SiMe3Cl adsorbed on β-Si3N4(0001) with 6.0 Cl and 6.0 NH per nm², coverage 0.67 per nm², intact by r²SCAN+rVV10 => shortest intermolecular-type (nonbonded) Cl···Cl distance, adsorbed species to surface 3.55 Å, largest adsorption-induced change in Si-Cl bond length 0.010 Å